Q: What does PBEsol give for an isolated sheet of gallium selenide (GaSe) (+4% biaxial strain in its plane)?
A: The electron affinity (EA) is 4.50 eV.

Q: What does HSE06 give for an isolated sheet of lead oxide (PbO) (+6% uniaxial strain in its plane, at right angles to a shortest lattice vector, other dimensions held)?
A: The electron affinity (EA) is 1.93 eV.

Task: estimate the HSE06 result for an isolated sheet of hafnium zirconium selenide (HfZrSe4) (+1% uniaxial strain along a shortest lattice vector).
Answer: electron affinity (EA) 4.90 eV

Task: estimate the SCAN result for an isolated sheet of lead tin oxide (PbSn3O4) (remark: doubtful).
Answer: electron affinity (EA) 2.10 eV

Task: estimate the WC result for a sheet of BiSbI6 (+0.8% biaxial strain in its plane).
Answer: electron affinity (EA) 3.93 eV

Q: What does HSE06@PBE give for an isolated sheet of Re2MoS5Se (remark: doubtful)?
A: The electron affinity (EA) is 4.19 eV.

Q: What does HSE06@PBE give for a sheet of Sb2SeTe2 (+1% uniaxial strain along a shortest lattice vector)?
A: The electron affinity (EA) is 4.29 eV.

Q: What does rSCAN give for an isolated sheet of indium selenide (InSe)?
A: The electron affinity (EA) is 4.47 eV.

Q: What does PBE give for an isolated sheet of cadmium iodide (CdI2) (+1% biaxial strain in its plane)?
A: The electron affinity (EA) is 3.97 eV.

Task: estimate the optB86b-vdW result for an isolated sheet of In3Se2S (+1% biaxial strain in its plane) (remark: doubtful).
Answer: electron affinity (EA) 4.83 eV

Q: What does HSE06 give for an isolated sheet of GeCrTe3 (+2.4% biaxial strain in its plane)?
A: The electron affinity (EA) is 4.44 eV.

Q: What does HSEsol give for an isolated sheet of MnPS3 (remark: not the ground state)?
A: The electron affinity (EA) is 4.48 eV.